Simulation summary

PET-OMat-S+D3(BJ) (machine-learned potential) run on WMoSe4 (Pmma), sheet, 2 layers finished: cleavage energy = 0.57 J m-2